Formula & Case & Method & Remark & Result \\
\hline
amorphous HfO2 with 6.7 OH per nm² & reaction [C5H7O2]* + HfCl4 → Cl* + [C5H7O2]HfCl3* at a full inhibitor layer of acetylacetone (enol) (bound by Hacac + OH* → C5H7O2* + H2O; 3.3 per nm²), 1.19 nm² cell, gas at 10 Pa & transition-state theory on r2SCAN+rVV10 & not checked against measurements; from a constrained structure, not a true saddle; in the adsorbed product the ligand only bridges to the surface; one patch of a glass that a learned potential made; the product can fall back, so it assumes a further step that takes 1 s; the top may be a constrained point on the way into the layer; with estimated vibrations & log10 of the net rate per site in s⁻¹, ignoring competing reactions (150 °C) 3.4; log10 of the net rate per site in s⁻¹, ignoring competing reactions (250 °C) 2.1; log10 of the net rate per site in s⁻¹, ignoring competing reactions (350 °C) -0.5 \\
bare (0001) face of ruthenium & reaction [C6H13S]* + Hf(NMe2)4 → NMe2* + [C6H13S]Hf(NMe2)3 (Hf(NMe2)4 = tetrakis(dimethylamido)hafnium) at a full inhibitor layer of hexanethiol (bound by HexSH → C6H13S* + ½ H2; 5.7 per nm²), cell footprint 1.57 nm², gas pressure set to 10 Pa & transition-state theory on optB88-vdW//r2SCAN+rVV10 & not checked against measurements; from a constrained structure, not a true saddle; the final products' energy is unknown; with estimated vibrations & log10 of the net rate per site in s⁻¹, ignoring competing reactions (150 °C) -90.3; log10 of the net rate per site in s⁻¹, ignoring competing reactions (250 °C) -74.3; log10 of the net rate per site in s⁻¹, ignoring competing reactions (350 °C) -63.4 \\
O-terminated TiN(111) with 1 ML O on the sites of the next N layer and H on 1/3 of the O atoms & reaction butanal → C4H7O* + H* (by C-H scission), cell footprint 0.93 nm², gas pressure set to 10 Pa & transition-state theory on rev-vdW-DF2//r2SCAN+rVV10 & this method missed its lab check on sticking probabilities; a by-product's leaving isn't counted; a lower path may exist; the product can fall back, so it assumes a further step that takes 1 s; with estimated vibrations & log10 of the net rate per site in s⁻¹, ignoring competing reactions (150 °C) -39.5; log10 of the net rate per site in s⁻¹, ignoring competing reactions (250 °C) -34.8; log10 of the net rate per site in s⁻¹, ignoring competing reactions (350 °C) -31.6; log10 of the net rate per site in s⁻¹, ignoring competing reactions (450 °C) -29.3 \\
a-SiO2 with an OH site density of 4.1 sites/nm² & reaction PhSH → SPh* + H* (by S-H scission, opening one of the surface's Si-O bonds; PhSH = benzenethiol), cell footprint 1.45 nm², gas pressure set to 10 Pa & transition-state theory on ωB97M-V//r2SCAN+rVV10 & r2SCAN+rVV10 missed its lab check on sticking probabilities; one patch of a glass that a learned potential made; the product can fall back, so it assumes a further step that takes 1 s; the slab has a lower form; with estimated vibrations & log10 of the net rate per site in s⁻¹, ignoring competing reactions (150 °C) -15.7; log10 of the net rate per site in s⁻¹, ignoring competing reactions (250 °C) -15.6; log10 of the net rate per site in s⁻¹, ignoring competing reactions (350 °C) -15.6; log10 of the net rate per site in s⁻¹, ignoring competing reactions (450 °C) -15.5 \\
bare Mo(110) & reaction MoCp2H2 → C10H11Mo* + H* (by C-H scission; MoCp2H2 = bis(cyclopentadienyl)dihydridomolybdenum) at a full inhibitor layer of acetic acid (bound by AcOH → C2H3O* + O* + ½ H2; 3.9 per nm²), less one molecule per cell,, 1.54 nm² cell, gas at 10 Pa & transition-state theory on r2SCAN+rVV10 & not checked against measurements; a spectator ligand has slipped on or left its metal; no path to this product was searched; the inhibitors move aside, over an unknown barrier; with estimated vibrations & log10 of the net rate per site in s⁻¹, ignoring competing reactions (150 °C) -5.5; log10 of the net rate per site in s⁻¹, ignoring competing reactions (250 °C) -3.1; log10 of the net rate per site in s⁻¹, ignoring competing reactions (350 °C) -2.8 \\
a-TiO2 with an OH site density of 4.1 sites/nm² & reaction O-H* + HfCp(OMe)3 → O-Hf(C5H5)(OMe)2* + MeOH (HfCp(OMe)3 = (cyclopentadienyl)trimethoxohafnium), cell footprint 1.46 nm², gas pressure set to 10 Pa & transition-state theory on HSE06-D3(BJ)//r2SCAN+rVV10 & r2SCAN+rVV10 missed its lab check on sticking probabilities; one patch of a glass that a learned potential made; with estimated vibrations & log10 of the net rate per site in s⁻¹, ignoring competing reactions (150 °C) 4.1; log10 of the net rate per site in s⁻¹, ignoring competing reactions (250 °C) 4.1; log10 of the net rate per site in s⁻¹, ignoring competing reactions (350 °C) 4.1; log10 of the net rate per site in s⁻¹, ignoring competing reactions (450 °C) 4.0 \\
β-phase Si3N4(0001) covered by 6.0 OH and 6.0 NH per nm² & reaction O-H* + Ru(cymene)(chd) → O-Ru(cymene)(chd·H)* (Ru(cymene)(chd) = (1,3-cyclohexadiene)(p-cymene)ruthenium), cell footprint 1.50 nm², gas pressure set to 10 Pa & transition-state theory on ωB97M-V//r2SCAN+rVV10 & r2SCAN+rVV10 missed its lab check on sticking probabilities; a lower path may exist; the product can fall back, so it assumes a further step that takes 1 s; the slab has a lower form & log10 of the net rate per site in s⁻¹, ignoring competing reactions (150 °C) -12.0; log10 of the net rate per site in s⁻¹, ignoring competing reactions (250 °C) -12.8; log10 of the net rate per site in s⁻¹, ignoring competing reactions (350 °C) -13.4; log10 of the net rate per site in s⁻¹, ignoring competing reactions (450 °C) -13.8 \\
a-Ta2O5 with an OH site density of 4.7 sites/nm² & reaction [C5H7O2]* + MoCl5 → Cl* + [C5H7O2]MoCl4* at a full inhibitor layer of acetylacetone (enol) (bound by Hacac + OH* → C5H7O2* + H2O; 3.1 per nm²), cell footprint 1.27 nm², gas pressure set to 10 Pa & transition-state theory on rev-vdW-DF2//r2SCAN+rVV10 & not checked against measurements; a higher saddle may lie on the way; an unconfirmed saddle; in the adsorbed product the ligand only bridges to the surface; one patch of a glass that a learned potential made; the product can fall back, so it assumes a further step that takes 1 s; the slab has a lower form; with estimated vibrations & log10 of the net rate per site in s⁻¹, ignoring competing reactions (250 °C) -9.7; log10 of the net rate per site in s⁻¹, ignoring competing reactions (400 °C) -10.4; log10 of the net rate per site in s⁻¹, ignoring competing reactions (550 °C) -10.9 \\
bare Pt(111) & reaction Hf(OtBu)4 → C16H35HfO4* + H* (by C-H scission; Hf(OtBu)4 = tetrakis(tert-butoxo)hafnium), 1.67 nm² cell, gas at 10 Pa & transition-state theory on rev-vdW-DF2//r2SCAN+rVV10 & this method missed its lab check on sticking probabilities; assumes that the H is carried off; its electronic state is in doubt & log10 of the net rate per site in s⁻¹, ignoring competing reactions (150 °C) 4.1; log10 of the net rate per site in s⁻¹, ignoring competing reactions (250 °C) 4.0; log10 of the net rate per site in s⁻¹, ignoring competing reactions (350 °C) 4.0; log10 of the net rate per site in s⁻¹, ignoring competing reactions (450 °C) 3.7 \\
hydroxylated monoclinic ZrO2(-111), with 4.5 bridging OH per nm² & reaction C2H3O2* + H2 → AcOH + H* at a full inhibitor layer of acetic acid (bound by AcOH + OH* → C2H3O2* + H2O; 4.5 per nm²), 1.33 nm² cell, gas at 10 Pa & transition-state theory on r2SCAN+rVV10 & this method missed its lab check on layers' densities and losses; an unconfirmed saddle; the loss may only thin the layer; with estimated vibrations & log10 of the net rate per site in s⁻¹, ignoring competing reactions (150 °C) -20.3; log10 of the net rate per site in s⁻¹, ignoring competing reactions (250 °C) -15.0; log10 of the net rate per site in s⁻¹, ignoring competing reactions (350 °C) -11.3; log10 of the net rate per site in s⁻¹, ignoring competing reactions (450 °C) -8.8 \\
bare Cu(111) & reaction RuCpEt(CO)2 → Ru(C5H5)Et(CO)* + CO* (RuCpEt(CO)2 = dicarbonyl(cyclopentadienyl)(ethyl)ruthenium), 0.88 nm² cell, gas at 10 Pa & transition-state theory on rev-vdW-DF2//r2SCAN+rVV10 & this method missed its lab check on sticking probabilities; the product can fall back, so it assumes a further step that takes 1 s & log10 of the net rate per site in s⁻¹, ignoring competing reactions (150 °C) -7.3; log10 of the net rate per site in s⁻¹, ignoring competing reactions (250 °C) -8.6; log10 of the net rate per site in s⁻¹, ignoring competing reactions (350 °C) -9.4; log10 of the net rate per site in s⁻¹, ignoring competing reactions (450 °C) -10.0 \\
H-capped silicon (100)-(2×1) surface, one H on each atom of the dimers & reaction Si-H* + SiH3Cl → Si-Cl* + SiH4, cell footprint 1.18 nm², gas pressure set to 10 Pa & transition-state theory on HSE06-D3(BJ)//r2SCAN+rVV10 & r2SCAN+rVV10 missed its lab check on sticking probabilities & log10 of the net rate per site in s⁻¹, ignoring competing reactions (150 °C) -14.9; log10 of the net rate per site in s⁻¹, ignoring competing reactions (250 °C) -11.7; log10 of the net rate per site in s⁻¹, ignoring competing reactions (350 °C) -9.6; log10 of the net rate per site in s⁻¹, ignoring competing reactions (450 °C) -8.0 \\
bare (110) face of tungsten & reaction MoCl5 → MoCl4* + Cl* at a full inhibitor layer of hexafluoroacetylacetone (enol) (bound by Hhfac → C5HO2F6* + ½ H2; 2.0 per nm²), less one molecule per cell,, cell footprint 1.48 nm², gas pressure set to 10 Pa & transition-state theory on rev-vdW-DF2//r2SCAN+rVV10 & not checked against measurements; from a constrained structure, not a true saddle; with estimated vibrations & log10 of the net rate per site in s⁻¹, ignoring competing reactions (250 °C) 4.1; log10 of the net rate per site in s⁻¹, ignoring competing reactions (400 °C) 3.9; log10 of the net rate per site in s⁻¹, ignoring competing reactions (550 °C) 3.6 \\
4H-SiC(0001), with one OH on each top Si atom & reaction O-H* + HfCl4 → O-HfCl3* + HCl, 0.98 nm² cell, gas at 10 Pa & transition-state theory on optB88-vdW//r2SCAN+rVV10 & r2SCAN+rVV10 missed its lab check on sticking probabilities; an unconfirmed saddle; on the hexagonally stacked one of this polytype's two terraces; with estimated vibrations & log10 of the net rate per site in s⁻¹, ignoring competing reactions (150 °C) 4.2; log10 of the net rate per site in s⁻¹, ignoring competing reactions (250 °C) 4.1; log10 of the net rate per site in s⁻¹, ignoring competing reactions (350 °C) 4.1; log10 of the net rate per site in s⁻¹, ignoring competing reactions (450 °C) 4.0 \\
AlN(0001) with three NH2 and one NH3 per four surface Al atoms & reaction N-H* + SiMe3(NMe2) → N-SiMe3* + HNMe2 (SiMe3(NMe2) = (dimethylamino)trimethylsilane), cell footprint 1.00 nm², gas pressure set to 10 Pa & transition-state theory on r2SCAN+rVV10 & this method missed its lab check on sticking probabilities; a lower path may exist; the polar slab has an unscreened field & log10 of the net rate per site in s⁻¹, ignoring competing reactions (150 °C) -29.3; log10 of the net rate per site in s⁻¹, ignoring competing reactions (250 °C) -24.3; log10 of the net rate per site in s⁻¹, ignoring competing reactions (350 °C) -20.9; log10 of the net rate per site in s⁻¹, ignoring competing reactions (450 °C) -18.5 \\
bare Co(0001) & reaction Ru(EtCp)2 → C14H17Ru* + H* (by C-H scission; Ru(EtCp)2 = bis(ethylcyclopentadienyl)ruthenium) at a full inhibitor layer of 3-hexyne (bound by hexyne → C6H9* + ½ H2; 3.4 per nm²), 1.47 nm² cell, gas at 10 Pa & transition-state theory on optB88-vdW//r2SCAN+rVV10 & not checked against measurements; a higher saddle may lie on the way; an unconfirmed saddle; assumes that the H is carried off; with estimated vibrations & log10 of the net rate per site in s⁻¹, ignoring competing reactions (150 °C) -15.5; log10 of the net rate per site in s⁻¹, ignoring competing reactions (250 °C) -12.8; log10 of the net rate per site in s⁻¹, ignoring competing reactions (350 °C) -10.9 \\